Calculated properties

a palladium(111) slab (11.2 Å film) was studied in DFT-PBEsol, where its surface formation energy equals 1.70 J/m^2. Experimentally, Pd (fcc, Fm-3m) has a mean surface energy of 2.1 J/m².

a monoclinic ordered Cd0.75Zn0.25Te(010) slab (Cm) (4.5 Å film) was studied in SevenNet-l3i5+D3(BJ) (machine-learned potential), where its surface formation energy equals 0.29 J/m^2.

Within DFT-r2SCAN, the (110) surface of rock-salt ZnO (Fm-3m) (6.0 Å film) is found to have a surface formation energy of 1.69 J/m^2.

Within DFT-PBE, an orthorhombic Be3ZnO4(110) slab (Amm2) (5.1 Å film) (remark: doubtful: it includes the strain energy of another functional's geometry) is found to have a surface formation energy of 1.49 J/m^2.

a tetragonal ordered Mg2Si0.5Ge0.5(101) slab (P4/mmm) (14.5 Å film) was studied in MACE-MPA-0+D3(BJ) (machine-learned potential), where its surface formation energy equals 0.92 J/m^2.

Within DFT-PBE, the (010) surface of Nb2AsP (Pc) (14.3 Å film) (remark: doubtful: it includes the strain energy of another functional's geometry) is found to have a surface formation energy of 1.82 J/m^2.

Within PET-OMat-S (machine-learned potential), a rhombohedral CdSnTe3(11-20) slab (R3m) (8.8 Å film) is found to have a surface formation energy of -0.01 J/m^2.

Within DFT-PBE, the (11-20) surface of ilmenite-type MgSnO3 (R-3) (5.3 Å film) is found to have a surface formation energy of 1.21 J/m^2.

an orthorhombic HfWO4(010) slab (Cmmm) (14.0 Å film) was studied in DFT (LDA) (remark: doubtful: it includes the strain energy of another functional's geometry), where its surface formation energy equals 1.09 J/m^2.

Within PET-MAD-S 1.6 (machine-learned potential), the (110) surface of SrB6 (Pm-3m) (8.9 Å film) is found to have a surface formation energy of 3.25 J/m^2.

Within r2SCAN+SOC, the (100) surface of YRu2P2 (I4/mmm) (4.0 Å film) (remark: doubtful: it includes the strain energy of another functional's geometry) is found to have a surface formation energy of 2.04 J/m^2.

Within PET-OMAD-S (machine-learned potential), a rhombohedral ordered In0.5Al0.5Sb(11-20) slab (R3m) (6.8 Å film) is found to have a surface formation energy of 0.51 J/m^2.

a tetragonal potassium bifluoride(100) slab (10.9 Å film) was studied in DFT (LDA), where its surface formation energy equals 0.35 J/m^2.

a cubic MoNiSi(110) slab (F-43m) (4.0 Å film) was studied in DFT-r2SCAN (remark: doubtful: it includes the strain energy of another functional's geometry), where its surface formation energy equals 1.99 J/m^2.

Within DFT (LDA), an orthorhombic VCoSi(010) slab (Pnma) (7.0 Å film) (remark: doubtful: it includes the strain energy of another functional's geometry) is found to have a surface formation energy of 3.52 J/m^2.

a monoclinic copper germanium selenide(010) slab (Cc) (5.9 Å film) was studied in SCAN (remark: doubtful: it includes the strain energy of another functional's geometry), where its surface formation energy equals 0.36 J/m^2.

Within DFT-PBE, a hexagonal silicon carbide(10-10) slab (P63/mmc) (9.9 Å film) (remark: doubtful: it includes the strain energy of another functional's geometry) is found to have a surface formation energy of 3.02 J/m^2. Experimentally, SiC (hexagonal, P63mc) has a mean surface energy of 3 J/m².

Within PBE+D3, a trigonal MgZn5O6(10-10) slab (P31m) (14.6 Å film) (remark: doubtful: it includes the strain energy of another functional's geometry) is found to have a surface formation energy of 1.28 J/m^2.

a tetragonal CrMnTe2(110) slab (P4/mmm) (11.5 Å film) was studied in DFT-PBE, where its surface formation energy equals 0.28 J/m^2.

Within PW91, a B2 ScRu(110) slab (Pm-3m) (9.1 Å film) (remark: doubtful: it includes the strain energy of another functional's geometry) is found to have a surface formation energy of 1.84 J/m^2.

Within DFT (LDA), a trigonal ordered ZnS0.5Se0.5(11-20) slab (P3m1) (5.8 Å film) is found to have a surface formation energy of 0.61 J/m^2.

an orthorhombic zinc silicon nitride(100) slab (Pna21) (10.6 Å film) was studied in PET-OMat-S (machine-learned potential), where its surface formation energy equals 1.85 J/m^2.

a B3 titanium carbide(110) slab (5.0 Å film) was studied in DFT-PBEsol, where its surface formation energy equals 2.09 J/m^2. As measured, TiC (Fm-3m) has a mean surface energy of 1.19 J/m² (polycrystal).

Within DFT-PBEsol, a cubic tantalum carbide(110) slab (F-43m) (13.6 Å film) is found to have a surface formation energy of 2.45 J/m^2. Experiment gives TaC (phase not stated) a mean surface energy of 1.29 J/m² (1373 K).

a trigonal ordered Ga0.5Al0.5As(11-20) slab (P3m1) (4.0 Å film) was studied in PET-OMat-S+D3(BJ) (machine-learned potential), where its surface formation energy equals 0.73 J/m^2.

Within DFT-PBEsol, a tetragonal BaClBr(100) slab (P4/nmm) (7.4 Å film) (remark: doubtful: it includes the strain energy of another functional's geometry) is found to have a surface formation energy of 0.31 J/m^2.

The (11-20) surface of CoNiSi4 (R-3m) (5.7 Å film) was studied in PET-OMat-S (machine-learned potential), where its surface formation energy equals 1.52 J/m^2.

The (010) surface of ZrTiSi2 (P21/m) (3.7 Å film) was studied in DFT (LDA), where its surface formation energy equals 2.22 J/m^2.

Within DFT-PBEsol, the (010) surface of RhSi (P21/c) (6.9 Å film) (remark: doubtful: it includes the strain energy of another functional's geometry) is found to have a surface formation energy of 2.12 J/m^2.

Within DFT-PBEsol, a tetragonal ordered In0.25Al0.75As(100) slab (I4/mmm) (5.4 Å film) is found to have a surface formation energy of 0.40 J/m^2.

Within PET-MAD-S 1.6 (machine-learned potential), the (11-20) surface of PbCdSSe (R3m) (6.3 Å film) is found to have a surface formation energy of 0.35 J/m^2.

Within PET-MAD-S 1.6 (machine-learned potential), a tetragonal Re3Ir(100) slab (I4/mmm) (5.8 Å film) is found to have a surface formation energy of 3.89 J/m^2.